Calculated properties

Within PBEsol, the A step (close-packed, with a square microfacet) on the (111) surface of Cu [Fm-3m] (unreconstructed, one layer high) (remark: not checked against measurements; not resolved from the numerical error) is found to have an inverse-square step repulsion constant A (A/w² contribution to the step energy per length at separation w) of 5 meV Å. Within r2SCAN, the recoil ejection of O from the surface of adsorbate-free α-Al2O3(1-102) (kick along the outward normal to the O atom, which has 4 O-Al bonds to the surface and lies 0.92 Å below the highest atom, 1.22 nm² cell at 0 K) is found to have a mean O–Al anchoring bond length, pre-kick of 1.93 angstrom, a Bader charge on the kicked O atom before the kick of -1.67 e and a mean partial charge from Bader analysis on the aluminum attached to it before momentum transfer of 2.50 e. Within RPBE on r2SCAN geometries, a Cd-on-Zr substitution in hexagonal ZrB2 [P6/mmm, #191] (rich limits set by the pure elements or spontaneous vacancies, ignoring other compounds) (remark: not checked against measurements; may not be converged with the cell's size) is found to have a Cd impurity formation energy in the Zr-rich limit, referenced to bulk Cd of 5.52 eV and a Cd impurity formation energy in the B-rich limit, referenced to bulk Cd of 2.53 eV. The reaction Ga* + 3 HCl(g) + 2 CH3CN(g) → Ga vacancy holding 3 H + GaCl3(CH3CN)2(g) at a top Ga atom (originally bonded to 3 O) on bare (010) surface of β-Ga2O3 (1.37 nm² cell) was studied in RPBE//r2SCAN+rVV10 (remark: not checked against measurements; the surface is metastable, as it has a lower form), where its net reaction energy per atom removed equals -4.47 eV. Within r2SCAN-D4/SMD//B3LYP-D4, H3O⁺-assisted Ge–O cleavage by aqueous HF in Ge(OH)F2-OSiH3 (a cluster model of oxidized SiGe) (3 further explicit waters, etchant at 1 mol/L, its parts already together, associative path) (remark: this method missed its lab check) is found to have a ΔG of the product complex vs. separated reactants (25 °C) of -24.6 kJ/mol. A surface Ti atom (bonded to 5 N, and to C of the adsorbate; 0.2 Å above the adsorbate-free surface's top heavy atom) beside the adsorbed product of the step AlMe2Cl → AlMeCl* + Me* on clean (100) surface of TiN (coverage 0.86 per nm²) was studied in RPBE ΔSCF on r2SCAN+rVV10 geometries (remark: its lab check passed, but had no case like this; the program warned about the relaxation's electronic state; its calibration, in a metal, may not carry over; the product may have lower forms), where its Ti 2p3/2 binding energy (referenced to the Fermi level, calibrated to one measured line) equals 455.08 eV. Within HSE06 on r2SCAN geometries, a Ga atom (bonded to 4 O; 3.60 Å from the defect) at interstitial H (charge -1; as a hydroxyl; nearest metals Ga at 2.4 Å, Ga at 2.5 Å, Ga at 2.6 Å, Ga at 2.6 Å and Ga at 2.9 Å) in amorphous Ga-Zn oxide (Ga:Zn = 5:1) (remark: such values missed their lab check; a learned potential made the glass; metals trap two of the electrons; includes a lasting rearrangement of the glass) is found to have a ⁷¹Ga quadrupole coupling constant (C_Q) of 19.3 MHz. Within r2SCAN ΔSCF on r2SCAN+rVV10 geometries, a Cl atom (in Cl5W; bonded to W; Cl-W 2.27 Å; one of 2 alike) of reacted WCl6 (split into Cl5W (on Co and Si) and Cl (on Si)) on clean Si-Co-Si trilayer-terminated CoSi2(111) (coverage 0.91 per nm²) (remark: its lab check passed, but had no case like this; other products may be lower) is found to have a Cl 2p3/2 binding energy (referenced to the Fermi level, calibrated to one measured line) of 197.95 eV. A complex of a Li-on-Al substitution and an O-on-N substitution in AlN (charge 0, spin 1/2, about Cs symmetry, nucleus: Li with 3 N at 1.92 to 2.35 Å and 1 O at 2.03 Å, part of the defect, 2.35 Å from the atom with the most spin) was studied in HSE06, where its ⁷Li Fermi contact coupling A_iso equals -8.11 MHz, its ⁷Li dipolar hyperfine coupling T (A∥ = a_iso + 2T) equals 2.70 MHz, its spin density integrated over the atom's Voronoi cell equals 0.023 electrons, its Ns↑ − Ns↓ in the atom's PAW sphere equals -0.001 electrons and its p-projected spin magnetization within the atom's PAW sphere equals 0.002 electrons. Within r2SCAN+rVV10, Hf0.5Zr0.5O2 (Pca2₁) ((101) film at -1% biaxial strain, one quasi-random Hf16Zr16O64 cell, lowest unconstrained path found for polarization reversal in 32 formula units) is found to have a V‡ per cation site of 32.93 Å³ and a theoretical band-gap energy (at the transition state) of 4.61 eV. Within PBE0-D3(BJ)//ωB97X-D3(BJ) (ωB97X-V for some structures), the bimolecular gas-phase exchange WH(O)F3 + AlH3 → WH2(O)F2 + AlH2F (remark: not checked against measurements; the saddle lies below the separated products) is found to have an activation enthalpy ΔH‡ at 298 K for the singlet pathway from isolated reactants of -83.5 kJ/mol. An ordered monolayer of the phosphonic acid C18H39O3P (R-PO(OH)2 → RPO3H* + ½ H2, R = octadecyl) on bare RuAl(110) (3.19 molecules per nm², 2 per cell) was studied in optB88-vdW on rev-vdW-DF2 geometries (remark: not checked against measurements; r2SCAN+rVV10's magnetism here may be an artefact; noisy by about 0.05 eV), where its Φ_bare equals 4.92 eV.